DFT results

Calculations on the aqueous [Au(NO3)(OH)]⁻ ion (linear, singlet, ligand bound by 1 O; ligand, in any protonation state: nitrate) with ωB97M-V/SMD//B3LYP-D4 with no outer waters yield an intrinsic atomic orbital partial charge on gold of 0.49 e, an IAO charge on the NO3 ligand of -0.81 e, a net charge of the coordinated OH group in the intrinsic atomic orbital basis of -0.68 e and a max q_IAO(H) of 0.382 e.